Computed values

HSE run on SrZn2O3 (strontium zinc oxide) [No. 71] finished: calculated minimum direct band gap = 3.62 eV, calculated fundamental gap including spin–orbit effects = 2.98 eV, density ρ = 5.96 g/cm^3, ΔE vs. competing phases = 45 meV per atom
HSE06+D3 run on Br24H32N7SbTe4 [No. 215] finished: calculated minimum direct band gap = 2.61 eV, calculated fundamental gap including spin–orbit effects = 2.27 eV, density ρ = 3.64 g/cm^3, ΔE vs. competing phases = 41 meV per atom
HSE run on monoclinic InGaO3 [C2/m] finished: calculated minimum direct band gap = 3.49 eV, calculated fundamental gap including spin–orbit effects = 3.44 eV [experiment: band gap 3.3 eV (β-Ga2O3 type, approximate)]
HSE run on AsErOZn [No. 129] (remark: 4f levels left out) finished: calculated minimum direct band gap = 1.76 eV, calculated fundamental gap including spin–orbit effects = 1.64 eV
HSE run on ScInTe3 [Cmc21] finished: calculated minimum direct band gap = 1.39 eV, calculated fundamental gap including spin–orbit effects = 0.96 eV
HSE run on Ca2BeP2 (calcium beryllium phosphide) [No. 36] finished: calculated minimum direct band gap = 1.59 eV, density ρ = 2.37 g/cm^3, ΔE vs. competing phases = 34 meV per atom
HSE run on BaSrZr2O6 [Imm2] finished: calculated minimum direct band gap = 5.10 eV
HSE run on RhNbO4 (rhodium niobium oxide) [No. 109] finished: calculated minimum direct band gap = 2.52 eV, calculated fundamental gap including spin–orbit effects = 2.51 eV